DFT results

C₄H₁₀N₄O₂ in P-1 by HSE06+D3 (remark: doubtful) → harmonic average of the effective mass of holes over crystal directions 6.692 m0
barium strontium nickel oxide Ba₃SrNi₄O₈ in Imm2, under uniaxial strain of -0.5% in the [001] direction by r2SCAN (remark: doubtful) → harmonic average of the effective mass of holes over crystal directions 1.338 m0
MgTiSi₂O₇ in C2 by r2SCAN (remark: doubtful) → harmonic average of the effective mass of holes over crystal directions 2.145 m0
BaNiO2 in Cmcm, +2.4% biaxial strain in the (100) plane, other dimensions held by r2SCAN (remark: doubtful) → harmonic average of the effective mass of holes over crystal directions 1.528 m0